| formula | case | method | density of states within about 0.2 eV of the Fermi energy [states/eV per atom] | spin polarization around the Fermi energy [%] | largest on-site spin moment [μB] |
|---|---|---|---|---|---|
| Br₂CoCrS₂ | nanosheet | optB86b-vdW | 0.205 | 35.81 | 2.797 |